{"formula": "ordered In₀.₅Ga₀.₅P₀.₅Sb₀.₅", "sg": "P3m1, no. 156", "xc": "PBEsol+D3(BJ)", "density of states within about 0.2 eV of the Fermi level [states/eV per atom]": 0.147}